Simulation summary

| crystal | case | theory | remark | principal ¹³C hyperfine coupling constant of smallest magnitude [MHz] | principal ¹³C hyperfine coupling constant of intermediate magnitude [MHz] | ¹³C hyperfine tensor eigenvalue with the largest absolute value [MHz] | core-polarization contribution to the ¹³C isotropic hyperfine coupling constant [MHz] |
|---|---|---|---|---|---|---|---|
| 4H-silicon carbide | complex of Ti replacing Si and Cl replacing C (Ti_Si–Cl_C), 4H polytype, charge +1, spin 1, on the quasi-cubic site of C and the quasi-cubic site of Si, about Cs symmetry, nucleus: C with 4 Si at 1.86 to 1.89 Å, 6.72 Å from the atom with the most spin, mean of 2 alike | hybrid DFT (HSE06) | the ground state is unsure | 17.3 | 17.4 | 19.3 | -0.18 |